DFT results

LaRhAgGa2 in P4/nmm / GGA-PBEsol (remark: without LO-TO splitting) / highest-frequency Γ mode without LO–TO splitting: 253 cm⁻¹
HfZrVSe6 (hafnium zirconium vanadium selenide) in R3 / r2SCAN+D3(BJ) (remark: doubtful: the cells may be in different spin or electronic states, so their differences needn't come from the stated change) / electronic density of states near the Fermi level (within about 0.4 eV): 0.377 states/eV per atom / spin polarization near EF: 70.33 % / maximum local spin moment: 1.467 μ_B / mixing energy relative to Zr2VSe6 and Hf2VSe6 in the R-3 structure: -4.302 meV atom⁻¹
Cs2NaMnH6 (cesium sodium manganese hydride) in P-3m1 / HISS / theoretical E_LUMO − E_HOMO: 3.549 eV / maximum local spin moment: 1.769 μ_B
GeSi6C6Sn in Cm / r²SCAN / lattice parameter a: 14.31 Å / unit-cell edge length b: 3.216 Å / lattice parameter c: 8.038 Å